Compound  Method  Remark  Result
Σ9(114) boundary between two fcc Rh grains tilted symmetrically about [1-10]  LAK + Landauer transport  the same calculation in r2SCAN missed its lab check  resistance–area product (RA) 0.399 fΩ m²; mean electron reflection probability 48.8 %; area-normalised Landauer conductance, G/A 1.224 ×10¹⁵ S/m²
the Σ9 (221)[1-10] symmetric tilt grain boundary in bcc Mo  PBEsol + Landauer transport  the same calculation in r2SCAN missed its lab check  resistance–area product (RA) 0.845 fΩ m²; mean electron reflection probability 51.1 %; area-normalised Landauer conductance, G/A 0.6050 ×10¹⁵ S/m²
asymmetric 35.4° grain boundary (1 -4 1)/(-11 -4 5) (Σ27) in fcc Ir  r²SCAN + Landauer transport  this method missed its lab check; a form of nearly equal energy has another resistance  resistance–area product (RA) 0.622 fΩ m²; mean reflection coefficient for electrons arriving from the (1 -4 1) grain 56.3 %; mean reflection coefficient for electrons arriving from the (-11 -4 5) grain 55.4 %; area-normalised Landauer conductance, G/A 0.8981 ×10¹⁵ S/m²